Within r2SCAN+rVV10, monoclinic Pb2Sn2Te3Se (Cm) is found to have a density of 7.258 g/cm³, a mean distance to the nearest neighbour of 2.896 Å, a lattice constant a of 13.09 Å, a lattice constant b of 9.086 Å, a lattice constant c of 9.071 Å and a β of the conventional cell of 109.2 °.
monoclinic Fe5Co3NiPd (Cm) was studied in r2SCAN, where its density equals 8.642 g/cm³, its mean distance to the nearest neighbour equals 2.439 Å, its lattice constant a equals 12.20 Å, its lattice constant b equals 4.058 Å, its lattice constant c equals 5.010 Å and its β of the conventional cell equals 105.7 °.
Within PBEsol, monoclinic HgZn4SeS3Te (Pm) is found to have a density of 5.633 g/cm³, a mean distance to the nearest neighbour of 2.402 Å, a lattice constant a of 6.853 Å, a lattice constant b of 3.959 Å, a lattice constant c of 16.77 Å and a β of the conventional cell of 97.80 °.
Within HSE06, tetragonal BaMgZr2O6 (I-42m) is found to have a density of 5.524 g/cm³, a mean distance to the nearest neighbour of 2.171 Å, a lattice constant a of 5.665 Å, a lattice constant c of 8.245 Å, a mean distance from Ba to its 12 nearest neighbours of 2.909 Å and a mean distance from Mg to its 12 nearest neighbours of 2.857 Å.
monoclinic SnGeSiC7 (Cm) was studied in r2SCAN, where its density equals 5.231 g/cm³, its mean distance to the nearest neighbour equals 1.676 Å, its lattice constant a equals 15.67 Å, its lattice constant b equals 2.970 Å, its lattice constant c equals 4.295 Å and its β of the conventional cell equals 105.4 °.
monoclinic Al2B4AsP3Sb2 (Cm) was studied in HSE06, where its density equals 4.138 g/cm³, its mean distance to the nearest neighbour equals 2.122 Å, its lattice constant a equals 19.07 Å, its lattice constant b equals 3.616 Å, its lattice constant c equals 6.266 Å and its β of the conventional cell equals 109.2 °.
CaMg3CuSe5 (Imm2) was studied in r2SCAN, where its density equals 4.531 g/cm³, its mean distance to the nearest neighbour equals 2.687 Å, its lattice constant a equals 3.873 Å, its lattice constant b equals 5.535 Å, its lattice constant c equals 19.54 Å and its mean distance from Mg to its 6 nearest neighbours equals 2.752 Å.
monoclinic Sn2PbGeSeTe3 (Pm) was studied in PBEsol, where its density equals 6.859 g/cm³, its mean distance to the nearest neighbour equals 2.932 Å, its lattice constant a equals 7.573 Å, its lattice constant b equals 4.341 Å, its lattice constant c equals 14.64 Å and its β of the conventional cell equals 99.88 °.
tetragonal Mn2IrPtSn2 (P-4m2) was studied in r2SCAN, where its density equals 10.32 g/cm³, its mean distance to the nearest neighbour equals 2.664 Å, its mean distance from Pt to its 8 nearest neighbours equals 2.694 Å and its mean distance from Ir to its 8 nearest neighbours equals 2.661 Å.
Within r2SCAN, orthorhombic Ti3AlO (Cmcm) is found to have a density of 4.509 g/cm³, a mean distance to the nearest neighbour of 2.214 Å, a lattice constant a of 3.026 Å, a lattice constant b of 10.69 Å, a lattice constant c of 8.496 Å and a mean distance from Al to its 11 nearest neighbours of 2.808 Å.
Within r2SCAN+rVV10, Sn4SeS3C4N4F4 (Pm) is found to have a density of 3.523 g/cm³, a mean distance to the nearest neighbour of 1.690 Å, a lattice constant a of 7.640 Å, a lattice constant b of 4.293 Å, a lattice constant c of 11.93 Å and a β of the conventional cell of 90.13 °.
Within r2SCAN, rhombohedral CuMnNiGeO6 (R3) (remark: not the ground state) is found to have a density of 5.984 g/cm³, a mean distance to the nearest neighbour of 1.903 Å, a lattice constant a of 4.930 Å, a lattice constant c of 13.68 Å, a mean distance from Ni to its 6 nearest neighbours of 2.058 Å and a mean distance from Mn to its 6 nearest neighbours of 1.909 Å.
Within r2SCAN, MgCd2Y4Ag (I4mm) is found to have a density of 5.734 g/cm³, a mean distance to the nearest neighbour of 3.185 Å, a lattice constant a of 5.239 Å, a lattice constant c of 30.07 Å, a mean distance from Mg to its 8 nearest neighbours of 3.256 Å and a mean distance from Cd to its 8 nearest neighbours of 3.244 Å.
Within r2SCAN, orthorhombic W5Ta2Mo2 (Immm) is found to have a density of 16.68 g/cm³, a mean distance to the nearest neighbour of 2.741 Å, a lattice constant a of 3.189 Å, a lattice constant b of 9.582 Å, a lattice constant c of 9.597 Å and a mean distance from Mo to its 8 nearest neighbours of 2.754 Å.
monoclinic Sn2Si3Ge (P2_1) was studied in PBEsol, where its density equals 4.983 g/cm³, its mean distance to the nearest neighbour equals 2.480 Å, its lattice constant a equals 6.030 Å, its lattice constant b equals 6.039 Å, its lattice constant c equals 7.217 Å and its β of the conventional cell equals 90.22 °.
Within r2SCAN, trigonal Hf6CO2 (P-31m) is found to have a density of 13.22 g/cm³, a mean distance to the nearest neighbour of 2.250 Å, a lattice constant a of 5.607 Å, a lattice constant c of 5.144 Å and a mean distance from Hf to its 3 nearest neighbours of 2.271 Å.
Within PBEsol, monoclinic Ba6Ni2S7O (C2) is found to have a density of 4.680 g/cm³, a mean distance to the nearest neighbour of 2.538 Å, a lattice constant a of 13.31 Å, a lattice constant b of 8.827 Å, a lattice constant c of 8.038 Å and a β of the conventional cell of 117.4 °.
Nb3W3Al2 (R32) was studied in r2SCAN, where its density equals 11.24 g/cm³, its mean distance to the nearest neighbour equals 2.607 Å, its lattice constant a equals 7.187 Å, its lattice constant c equals 8.757 Å and its mean distance from Nb to its 14 nearest neighbours equals 2.951 Å.
Within r2SCAN, Cu2GeTe3 (Cmc21) is found to have a density of 6.015 g/cm³, a mean distance to the nearest neighbour of 2.568 Å, a lattice constant a of 12.64 Å, a lattice constant b of 7.288 Å, a lattice constant c of 6.982 Å and a mean distance from Te to its 4 nearest neighbours of 2.593 Å. In experiments on Cu2GeTe3 (phase not stated), the density is 5.95 g/cm³ (300 K).
Within PBEsol, orthorhombic HfTi3Mn3Ir (Pmmm) is found to have a density of 10.22 g/cm³, a mean distance to the nearest neighbour of 2.573 Å, a lattice constant a of 3.013 Å, a lattice constant b of 4.309 Å, a lattice constant c of 8.500 Å and a mean distance from Hf to its 8 nearest neighbours of 2.649 Å.
orthorhombic GdY2Zn6Al6 (Fmmm) was studied in PBEsol, where its density equals 5.497 g/cm³, its mean distance to the nearest neighbour equals 2.582 Å, its lattice constant a equals 5.733 Å, its lattice constant b equals 10.88 Å, its lattice constant c equals 17.22 Å and its mean distance from Y to its 16 nearest neighbours equals 3.247 Å.
Within PBEsol, orthorhombic CoNiAg14 (Cmmm) is found to have a density of 10.63 g/cm³, a mean distance to the nearest neighbour of 2.779 Å, a lattice constant a of 5.679 Å, a lattice constant b of 15.76 Å, a lattice constant c of 5.684 Å and a mean distance from Ni to its 12 nearest neighbours of 2.785 Å.
Within r2SCAN, monoclinic Sc6Bi3SbTe2 (C2) is found to have a density of 6.678 g/cm³, a mean distance to the nearest neighbour of 2.945 Å, a lattice constant a of 7.289 Å, a lattice constant b of 12.65 Å, a lattice constant c of 7.287 Å and a β of the conventional cell of 109.4 °.
Within HSE06, tetragonal Li2UF8 (I4/mmm) is found to have a density of 4.846 g/cm³, a mean distance to the nearest neighbour of 2.129 Å, a lattice constant a of 5.230 Å, a lattice constant c of 10.12 Å and a mean distance from Li to its 8 nearest neighbours of 2.262 Å.
tetragonal Sr2IrPtSi2 (P-4m2) was studied in r2SCAN, where its density equals 6.962 g/cm³, its mean distance to the nearest neighbour equals 2.685 Å, its mean distance from Ir to its 4 nearest neighbours equals 2.427 Å and its mean distance from Pt to its 4 nearest neighbours equals 2.427 Å.
Within r2SCAN, rhombohedral Sn3SiGe (R3m) is found to have a density of 5.163 g/cm³, a mean distance to the nearest neighbour of 2.604 Å, a lattice constant a of 4.365 Å, a lattice constant c of 53.42 Å, a mean distance from Ge to its 4 nearest neighbours of 2.631 Å and a mean distance from Si to its 4 nearest neighbours of 2.612 Å.
Rh2Co12NiPt (I4/mmm) was studied in PBEsol, where its density equals 10.82 g/cm³, its mean distance to the nearest neighbour equals 2.467 Å, its lattice constant a equals 5.024 Å, its lattice constant c equals 14.18 Å, its mean distance from Pt to its 12 nearest neighbours equals 2.526 Å and its mean distance from Ni to its 12 nearest neighbours equals 2.474 Å.
Within r2SCAN, tetragonal WAu4 (I4/m) is found to have a density of 18.94 g/cm³, a mean distance to the nearest neighbour of 2.831 Å, a lattice constant a of 6.386 Å, a lattice constant c of 4.178 Å and a mean distance from Au to its 12 nearest neighbours of 2.894 Å.
Within r2SCAN, NbVMoAl (Ama2) is found to have a density of 7.152 g/cm³, a mean distance to the nearest neighbour of 2.545 Å, a lattice constant a of 4.972 Å, a lattice constant b of 6.967 Å, a lattice constant c of 7.152 Å and a mean distance from V to its 14 nearest neighbours of 2.894 Å.
Within r2SCAN, orthorhombic Sr2Ca2FePtO8 (Amm2) is found to have a density of 5.770 g/cm³, a mean distance to the nearest neighbour of 2.057 Å, a lattice constant a of 5.487 Å, a lattice constant b of 5.480 Å, a lattice constant c of 12.14 Å and a mean distance from Sr to its 9 nearest neighbours of 2.652 Å.
orthorhombic NbWCo10Pt2Al2 (Imm2) was studied in r2SCAN, where its density equals 11.06 g/cm³, its mean distance to the nearest neighbour equals 2.477 Å, its lattice constant a equals 5.448 Å, its lattice constant b equals 8.289 Å, its lattice constant c equals 8.709 Å and its mean distance from Nb to its 12 nearest neighbours equals 2.627 Å.
Within r2SCAN+D3(BJ), rhombohedral CuAgRhI6 (R3) is found to have a density of 6.218 g/cm³, a mean distance to the nearest neighbour of 2.724 Å, a lattice constant a of 7.033 Å, a lattice constant c of 19.37 Å, a mean distance from Cu to its 6 nearest neighbours of 2.805 Å and a mean distance from Ag to its 6 nearest neighbours of 2.964 Å.